Computed values

Within vdW-DF-C09, a freestanding sheet of orthorhombic ordered W0.5Mo0.5S0.5Te1.5 (space group Pmc21, orthorhombic) (2-layer) is found to have a theoretical electronic band gap of 0.6 eV.
A neutral S-site vacancy in 2H-molybdenum disulfide (in the sulfur-rich limit, using a cell of 24 atoms) was studied in DFT-LDA (remark: doubtful: it includes the strain energy of another functional's geometry), where its formation energy equals 3.5 eV.
A freestanding sheet of rhombohedral HfZrTiS6 (space group R3, rhombohedral) (2-layer) was studied in PBE+D3(BJ), where its electron effective mass equals 0.52 mₑ.
S substituting for N (site 4 of 5) in Sc2In2GaN5 (space group Cm) (1 in 15) was studied in PW91, where its theoretical widest gap in the density of states around E_F equals 1.424 eV and its theoretical energy gap between occupied and unoccupied states equals 0.000 eV.
Within PBE+D3(BJ), a freestanding sheet of trigonal GeSSe (space group P3m1, trigonal) (number of layers: 1) is found to have an energy of cleavage of 0.4 J/m^2.
Within PBE+D3(BJ), a freestanding sheet of 1T-titanium diselenide (3-layer) is found to have an average distance from each atom to its closest neighbor of 2.543 Å, a geometric thickness (center to center of the outermost atoms) of 14.99 Å and an average interlayer spacing of 5.925 Å.
O substituting for Cl in Cs2ClBr (space group P4/mmm) (1 in 8) was studied in r2SCAN+rVV10 (remark: doubtful: it includes the strain energy of another functional's geometry), where its substitution energy equals 3.4 eV.
Within DFT-LDA, an E-phase TiNiSi(001) slab (3.5-Å-thick slab) is found to have a N(E) within ~0.2 eV of E_F of 1.179 states/eV per atom.
Within optB88-vdW, Te substituting for As (site 2 of 3) in Al2PAs (space group Cm) (1 in 18) is found to have a theoretical widest gap in the density of states around E_F of 1.491 eV and a theoretical energy gap between occupied and unoccupied states of 0.000 eV.
Within GFN1-xTB (tight binding), tetragonal ordered Mo0.75W0.25Se3 (space group P4, tetragonal) (remark: doubtful: the cell and its end members may not have kept one structure) is found to have a ΔH_mix relative to WSe3 (P4/ncc) and MoSe3 (P4/ncc) of -4.261 meV/atom.
CuPt-ordered In0.5Ga0.5As was studied in GGA-PBEsol (remark: doubtful: it includes the strain energy of another functional's geometry), where its ΔH_f equals -0.2 eV per atom.
a CaF2-type nickel disilicide(110) slab (5.7-Å-thick slab) was studied in PET-OMat-S (machine-learned potential), where its surface energy equals 1.2 J/m^2.